First-principles data

## Ra₂AcNbO₆ (I4/m)
HSE06 results
total magnetic moment per atom: 0.00 μ_B/atom

## RhAs2 (P21/c)
HSE06 results
calculated minimum direct band gap: 0.76 eV
measured: optical gap 1.15 eV (300 K, direct)

## SrAg₃O₄ (Pm3̄n)
r2SCANh results
calculated electronic band gap: 0.00 eV

## LiCuO2 (R-3m)
PBEsol results
largest atomic magnetic moment: 0.91 μB
μ_0M: 0.00 T
energy change from FM to the most stable non-FM ordering: -29 meV per magnetic atom